With MS-B86bl, we obtain for a (110)-oriented Zr3FeCu surface (C2/m) (9.1 Å thick film) (remark: doubtful: it includes the strain energy of another functional's geometry) an E_surf of 1.9 J m-2.
With r2SCAN meta-GGA, we obtain for a (100)-oriented HfNb2VC4 surface (I4/mmm) (11.1 Å thick film) an E_surf of 1.5 J m-2.
Calculations on a (010)-oriented MnGa2O4 surface (C2/m) (7.5 Å thick film) with HSE06 hybrid DFT (remark: not the ground state) yield an E_surf of 1.2 J m-2.
Calculations on a (110)-oriented ZrNbN surface (P4/nmm) (9.3 Å thick film) with HSE12s (remark: doubtful: it includes the strain energy of another functional's geometry) yield an E_surf of 2.0 J m-2.
With DFT-LDA, we obtain for a (110)-oriented CoB surface (I4_1/amd) (5.2 Å thick film) (remark: doubtful: it includes the strain energy of another functional's geometry) an E_surf of 2.9 J m-2.
Calculations on a (110)-oriented Ta4CoAl surface (P4/mcc) (8.8 Å thick film) with EAM (force field) yield an E_surf of 1.5 J m-2.
With r2SCAN meta-GGA, we obtain for a (10-10)-oriented ZrTa2 surface (P6_3/mmc) (9.6 Å thick film) an E_surf of 2.1 J m-2.
With r2SCAN meta-GGA, we obtain for a (11-20)-oriented Cr4AuGeC2 surface (P-6m2) (4.3 Å thick film) (remark: doubtful: it includes the strain energy of another functional's geometry) an E_surf of 2.0 J m-2.
Calculations on a (11-20)-oriented CsLaTe2 surface (R3m) (7.0 Å thick film) with r2SCAN meta-GGA yield an E_surf of 0.5 J m-2.
Calculations on a (11-20)-oriented Ag4Cu3Al surface (R3m) (7.0 Å thick film) with SevenNet-0 (machine-learned potential) yield an E_surf of 0.9 J m-2.
With DFT (PBEsol), we obtain for a (010)-oriented Sc3RhGaAl2Sn2 surface (Amm2) (17.9 Å thick film) an E_surf of 1.2 J m-2.
Calculations on a (110)-oriented IrRhAl2 surface (Fm-3m) (6.3 Å thick film) with r2SCAN meta-GGA yield an E_surf of 2.1 J m-2.
With r²SCAN+SOC, we obtain for the (111) surface of YbIn3 (Pm-3m) (10.5 Å film) an E_surf of 0.8 J m-2.
With r2SCAN meta-GGA, we obtain for a (110)-oriented Fe4Co3Pd surface (I4_1/amd) (6.1 Å thick film) an E_surf of 2.2 J m-2.
Calculations on a (100)-oriented CaIn2Ga2 surface (I4/mmm) (6.8 Å thick film) with DFT (PBEsol) yield an E_surf of 0.6 J m-2.
With PET-OMAD-S (machine-learned potential), we obtain for a (100)-oriented Hf2Al surface (I4/mcm) (6.8 Å thick film) an E_surf of 2.1 J m-2.
Calculations on a (11-20)-oriented BaMnP2Se8 surface (P-3) (9.1 Å thick film) with DFT (PBEsol) yield an E_surf of 0.3 J m-2.
Calculations on a (110)-oriented Ti3Se4 surface (C2/m) (16.6 Å thick film) with optB88-vdW (remark: doubtful: it includes the strain energy of another functional's geometry) yield an E_surf of 0.9 J m-2.
Calculations on a (001)-oriented Ba3Au4Cu2 surface (C2/m) (8.7 Å thick film) with PET-OMAD-S (machine-learned potential) yield an E_surf of 0.5 J m-2.
With HSE06 hybrid DFT, we obtain for a (11-20)-oriented MgCd4Se2Te3 surface (R3m) (8.9 Å thick film) an E_surf of 0.3 J m-2.
Calculations on a (010)-oriented Cs2TlAs surface (Amm2) (8.4 Å thick film) with MACE-MPA-0 (machine-learned potential) yield an E_surf of 0.2 J m-2.
Calculations on a (11-20)-oriented Ge2Te3 surface (R-3m) (10.1 Å thick film) with DFT-LDA (remark: doubtful: it includes the strain energy of another functional's geometry) yield an E_surf of 0.5 J m-2.
Calculations on a (10-10)-oriented K2Pb2Ge2O7 surface (P-3) (15.0 Å thick film) with DFT (PBEsol) yield an E_surf of 0.6 J m-2.
With SevenNet-0 (machine-learned potential), we obtain for the (100) surface of MnFe2Ni3 (P4/nmm) (10.4 Å film) an E_surf of 1.7 J m-2.
With r2SCAN meta-GGA, we obtain for a (001)-oriented Y2Au surface (Pnma) (13.3 Å thick film) an E_surf of 1.2 J m-2.
Calculations on the (110) surface of Mg2Si3O8 (C2/m) (14.2 Å film) with r²SCAN-L (remark: doubtful: it includes the strain energy of another functional's geometry) yield an E_surf of 1.4 J m-2.
Calculations on the (110) surface of IrGaGe2 (Cmcm) (7.1 Å film) with r²SCAN+SOC yield an E_surf of 1.2 J m-2.
Calculations on a (110)-oriented TaMo3 surface (Fm-3m) (13.4 Å thick film) with HSE06 hybrid DFT (remark: doubtful: it includes the strain energy of another functional's geometry) yield an E_surf of 3.2 J m-2.
With DFT-LDA, we obtain for a (110)-oriented Ca3SnSe4 surface (P4/mmm) (5.9 Å thick film) (remark: doubtful: it includes the strain energy of another functional's geometry) an E_surf of 0.5 J m-2.
With DFT (PBEsol), we obtain for a (110)-oriented Y4ScSe4 surface (I4/m) (12.3 Å thick film) an E_surf of 0.9 J m-2.
Calculations on a (110)-oriented MoIr2Al surface (P4/mmm) (8.0 Å thick film) with r2SCAN meta-GGA yield an E_surf of 3.0 J m-2.
Calculations on a (010)-oriented Ca7Pd2Au2 surface (Imm2) (7.6 Å thick film) with r2SCAN meta-GGA yield an E_surf of 0.8 J m-2.